DFT (PBEsol) run on TaAl12 [Im-3] finished: density of states N(E) averaged over approximately EF ± 0.4 eV = 0.461 states/eV per atom
rev-vdW-DF2 run on B6N5P [Cm], -4.5% biaxial strain in (001), no Poisson relaxation finished: density of states N(E) averaged over approximately EF ± 0.4 eV = 0.093 states/eV per atom, ⟨σ∥⟩ (tension positive) = -22.80 GPa